Task: estimate the r2SCAN-D4//ωB97X-D3(BJ) result for dissociative electron ionisation of an isolated ZnCl(O2CH) molecule giving neutral Zn(O2CH), Cl⁺ and 2 outgoing electrons (remark: not checked against measurements).
Answer: thermochemical reaction threshold ΔE(0 K) 17.38 eV

Q: What does HSE06 on r2SCAN geometries give for an O atom (bonded to 1 In, 1 Ga and 2 Zn at 1.95 to 2.13 Å) in amorphous InGaZnO_x (In/Ga/Zn molar ratio 3/1/1) (non-defective cell, melt-quench realization 1) (remark: such values missed their lab check; a learned potential made the glass)?
A: The ¹⁷O quadrupolar coupling constant C_Q is 2.11 MHz.